First-principles data

| formula | symmetry | case | method | remark | energy of substitution [eV] |
|---|---|---|---|---|---|
| Ge2Mo2Si8W3 | #12 | Zn on the Ge site (Zn_Ge), 1 of 6 replaced | r2SCAN+SOC | doubtful: it includes the strain energy of another functional's geometry | 0.28 |